[transition-state theory on r2SCAN+rVV10] amorphous Si3N4 with 4.3×10¹⁴ cm⁻² NH2 and 4.3×10¹⁴ cm⁻² NH, reaction N-H* + butanal → N-(butanal·H)*, 10 Pa gas pressure, 1.16 nm² cell (remark: this method missed its lab check on sticking probabilities; includes a surface proton's move; its edge-sharing tetrahedra may be unusually reactive; one patch of a glass that a learned potential made; the product can fall back, so it assumes a further step that takes 1 s; the slab has a lower form; with estimated vibrations): lg(r_net / s⁻¹) per site, competing pathways excluded, T = 150 °C = -13.4, lg(r_net / s⁻¹) per site, competing pathways excluded, T = 250 °C = -13.7, lg(r_net / s⁻¹) per site, competing pathways excluded, T = 350 °C = -13.8, lg(r_net / s⁻¹) per site, competing pathways excluded, T = 450 °C = -13.9
[transition-state theory on optB88-vdW//r2SCAN+rVV10] hydroxylated m-ZrO2(-111) surface (4.5 bridging OH/nm²), reaction MoCl5 → MoCl4* + Cl* at a full inhibitor layer of aniline (bound by aniline + OH* → C6H6N* + H2O; 2.3 per nm²), less one molecule per cell,, 10 Pa gas pressure, 1.33 nm² cell (remark: not checked against measurements; the product can fall back, so it assumes a further step that takes 1 s; with estimated vibrations): lg(r_net / s⁻¹) per site, competing pathways excluded, T = 250 °C = 0.8, lg(r_net / s⁻¹) per site, competing pathways excluded, T = 400 °C = 0.7, lg(r_net / s⁻¹) per site, competing pathways excluded, T = 550 °C = 0.3
[transition-state theory on optB88-vdW//r2SCAN+rVV10] non-crystalline SiO2 with 4.1 surface OH groups per square nanometer, reaction O-H* + ZnEt2 → O-ZnEt* + C2H6 (ZnEt2 = diethylzinc) at a full inhibitor layer of (dimethylamino)trimethylsilane (bound by SiMe3(NMe2) + H* → SiC3H9* + C2H7N; 2.8 per nm²), less one molecule per cell,, 10 Pa gas pressure, 1.45 nm² cell (remark: not checked against measurements; one patch of a glass that a learned potential made; the slab has a lower form; with estimated vibrations): lg(r_net / s⁻¹) per site, competing pathways excluded, T = 150 °C = -1.7, lg(r_net / s⁻¹) per site, competing pathways excluded, T = 250 °C = -1.5, lg(r_net / s⁻¹) per site, competing pathways excluded, T = 350 °C = -1.4
[transition-state theory on optB88-vdW//r2SCAN+rVV10] non-crystalline HfO2 with 6.7 surface OH groups per square nanometer, reaction O-H* + HfI4 → O-HfI3* + HI at a full inhibitor layer of (dimethylamino)trimethylsilane (bound by SiMe3(NMe2) + H* → SiC3H9* + C2H7N; 2.5 per nm²), less one molecule per cell,, 10 Pa gas pressure, 1.19 nm² cell (remark: not checked against measurements; a higher saddle may lie on the way; a lower path may exist; from a constrained structure, not a true saddle; one patch of a glass that a learned potential made; the rate leaves out the wait in a deeper state, so may be far too fast; the top may be a constrained point on the way into the layer; with estimated vibrations): lg(r_net / s⁻¹) per site, competing pathways excluded, T = 150 °C = 3.9, lg(r_net / s⁻¹) per site, competing pathways excluded, T = 250 °C = 3.1, lg(r_net / s⁻¹) per site, competing pathways excluded, T = 350 °C = 2.4
[transition-state theory on optB88-vdW//r2SCAN+rVV10] amorphous WO3 with an OH density of 4.1 nm⁻², as a model of native W oxide, reaction O-[C5H13O2Si]* + Hf(NMe2)4 → O-Hf(NMe2)3* + [C5H13O2Si]NMe2 (Hf(NMe2)4 = tetrakis(dimethylamido)hafnium) at a full inhibitor layer of trimethoxy(propyl)silane (bound by Si(nPr)(OMe)3 + H* → SiC5H13O2* + CH4O; 2.0 per nm²), less one molecule per cell,, 10 Pa gas pressure, 1.46 nm² cell (remark: not checked against measurements; from a constrained structure, not a true saddle; one patch of a glass that a learned potential made; the separated products may be too high; with estimated vibrations): lg(r_net / s⁻¹) per site, competing pathways excluded, T = 150 °C = -11.1, lg(r_net / s⁻¹) per site, competing pathways excluded, T = 250 °C = -9.5, lg(r_net / s⁻¹) per site, competing pathways excluded, T = 350 °C = -8.9
[transition-state theory on r2SCAN+rVV10] bare Ru(0001) slab, reaction AlMe2(OiPr) → AlMe(OiPr)* + Me* (AlMe2(OiPr) = isopropoxodimethylaluminium) at a full inhibitor layer of acetylacetone (enol) (bound by Hacac → C5H7O2* + ½ H2; 2.5 per nm²), less one molecule per cell,, 10 Pa gas pressure, 1.57 nm² cell (remark: not checked against measurements; other bonds change too; with estimated vibrations): lg(r_net / s⁻¹) per site, competing pathways excluded, T = 150 °C = 4.4, lg(r_net / s⁻¹) per site, competing pathways excluded, T = 250 °C = 4.3, lg(r_net / s⁻¹) per site, competing pathways excluded, T = 350 °C = 4.3
[transition-state theory on HSE06-D3(BJ)//r2SCAN+rVV10] amorphous MoO3 with 4.1 OH per nm² (a model of molybdenum's native oxide), reaction O-H* + HfCl4 → O-HfCl3* + HCl at a full inhibitor layer of butanethiol (bound by BuSH + OH* → C4H9S* + H2O; 4.1 per nm²), less one molecule per cell,, 1.46 nm² cell, gas at 10 Pa (remark: not checked against measurements; from a constrained structure, not a true saddle; one patch of a glass that a learned potential made; the products lie above the transition state; the separated products may be too high; with estimated vibrations): lg(r_net / s⁻¹) per site, competing pathways excluded, T = 150 °C = 3.3, lg(r_net / s⁻¹) per site, competing pathways excluded, T = 250 °C = 4.0, lg(r_net / s⁻¹) per site, competing pathways excluded, T = 350 °C = 3.9
[transition-state theory on r2SCAN+rVV10] bare Cu(111) slab, reaction [C4H9S]* + Ru(EtCp)2 → EtCp* + [C4H9S]Ru(EtCp) (Ru(EtCp)2 = bis(ethylcyclopentadienyl)ruthenium) at a full inhibitor layer of butanethiol (bound by BuSH → C4H9S* + ½ H2; 6.1 per nm²), less one molecule per cell,, 10 Pa gas pressure, 1.48 nm² cell (remark: not checked against measurements; a higher saddle may lie on the way; an inhibitor lifts off the surface, over an unknown barrier; an unconfirmed saddle; includes a rearrangement of the surface; the top may be a constrained point on the way into the layer; with estimated vibrations): lg(r_net / s⁻¹) per site, competing pathways excluded, T = 150 °C = -27.0, lg(r_net / s⁻¹) per site, competing pathways excluded, T = 250 °C = -21.2, lg(r_net / s⁻¹) per site, competing pathways excluded, T = 350 °C = -17.6
[transition-state theory on optB88-vdW//r2SCAN+rVV10] amorphous Al2O3 with 7.2 OH per nm², reaction O-H* + RuCp2 → O-Ru(C5H5)* + CpH (RuCp2 = bis(cyclopentadienyl)ruthenium), 1.11 nm² cell, gas at 10 Pa (remark: r2SCAN+rVV10 missed its lab check on sticking probabilities; one patch of a glass that a learned potential made; the slab has a lower form): lg(r_net / s⁻¹) per site, competing pathways excluded, T = 150 °C = -12.7, lg(r_net / s⁻¹) per site, competing pathways excluded, T = 250 °C = -10.4, lg(r_net / s⁻¹) per site, competing pathways excluded, T = 350 °C = -8.8, lg(r_net / s⁻¹) per site, competing pathways excluded, T = 450 °C = -7.6
[transition-state theory on r2SCAN+rVV10] bare W(110), reaction Zr(NMe2)4 → C8H23N4Zr* + H* (by C-H scission; Zr(NMe2)4 = tetrakis(dimethylamido)zirconium) at a full inhibitor layer of butanethiol (bound by BuSH → C4H9* + S* + ½ H2; 2.7 per nm²), 1.48 nm² cell, gas at 10 Pa (remark: not checked against measurements; assumes that the H is carried off; with estimated vibrations): lg(r_net / s⁻¹) per site, competing pathways excluded, T = 150 °C = -4.1, lg(r_net / s⁻¹) per site, competing pathways excluded, T = 250 °C = -4.7, lg(r_net / s⁻¹) per site, competing pathways excluded, T = 350 °C = -5.0
[transition-state theory on optB88-vdW//r2SCAN+rVV10] bare Mo(110) slab, reaction [C5H7O2]* + Ru(EtCp)2 → EtCp* + [C5H7O2]Ru(EtCp)* (Ru(EtCp)2 = bis(ethylcyclopentadienyl)ruthenium) at a full inhibitor layer of acetylacetone (enol) (bound by Hacac → C5H7O2* + ½ H2; 3.3 per nm²), 10 Pa gas pressure, 1.54 nm² cell (remark: not checked against measurements; from a constrained structure, not a true saddle; the final products' energy is unknown; with estimated vibrations): lg(r_net / s⁻¹) per site, competing pathways excluded, T = 150 °C = -53.3, lg(r_net / s⁻¹) per site, competing pathways excluded, T = 250 °C = -43.4, lg(r_net / s⁻¹) per site, competing pathways excluded, T = 350 °C = -36.6
[transition-state theory on rev-vdW-DF2//r2SCAN+rVV10] non-crystalline InGaZnO4 with 6.9 surface OH groups per square nanometer, reaction O-[C3H9Si]* + Ru(EtCp)2 → O-Ru(EtCp)* + [C3H9Si]EtCp (Ru(EtCp)2 = bis(ethylcyclopentadienyl)ruthenium) at a full inhibitor layer of (dimethylamino)trimethylsilane (bound by SiMe3(NMe2) + H* → SiC3H9* + C2H7N; 3.4 per nm²), 10 Pa gas pressure, 1.16 nm² cell (remark: not checked against measurements; crowded by its periodic images; from a constrained structure, not a true saddle; one patch of a glass that a learned potential made; the final products' energy is unknown; the slab has a lower form; with estimated vibrations): lg(r_net / s⁻¹) per site, competing pathways excluded, T = 150 °C = -67.7, lg(r_net / s⁻¹) per site, competing pathways excluded, T = 250 °C = -55.1, lg(r_net / s⁻¹) per site, competing pathways excluded, T = 350 °C = -46.5
[transition-state theory on optB88-vdW//r2SCAN+rVV10] OH-terminated disordered RuO2 layer on Ru(0001) at 3.8 OH/nm², modelling native ruthenium oxide, reaction Ru(tmm)(CO)3 → Ru(tmm)(CO)2* + CO (Ru(tmm)(CO)3 = tricarbonyl(trimethylenemethane)ruthenium) at a full inhibitor layer of aniline (bound by aniline + OH* → C6H6N* + H2O; 3.8 per nm²), less one molecule per cell,, 10 Pa gas pressure, 1.57 nm² cell (remark: not checked against measurements; from a constrained structure, not a true saddle; its electronic state is in doubt; one patch of a glass that a learned potential made; the true top may be higher; with estimated vibrations): lg(r_net / s⁻¹) per site, competing pathways excluded, T = 150 °C = -7.9, lg(r_net / s⁻¹) per site, competing pathways excluded, T = 250 °C = -6.6, lg(r_net / s⁻¹) per site, competing pathways excluded, T = 350 °C = -5.7
[transition-state theory on r2SCAN+rVV10] non-crystalline Ta2O5 with 4.7 surface OH groups per square nanometer, reaction O-H* + Ru(tmm)(CO)3 → O-Ru(CO)3(tmm·H)* (Ru(tmm)(CO)3 = tricarbonyl(trimethylenemethane)ruthenium) at a full inhibitor layer of (dimethylamino)trimethylsilane (bound by SiMe3(NMe2) + H* → SiC3H9* + C2H7N; 3.9 per nm²), less one molecule per cell,, 10 Pa gas pressure, 1.27 nm² cell (remark: not checked against measurements; one patch of a glass that a learned potential made; the product can fall back, so it assumes a further step that takes 1 s; the slab has a lower form; with estimated vibrations): lg(r_net / s⁻¹) per site, competing pathways excluded, T = 150 °C = -21.0, lg(r_net / s⁻¹) per site, competing pathways excluded, T = 250 °C = -19.7, lg(r_net / s⁻¹) per site, competing pathways excluded, T = 350 °C = -18.8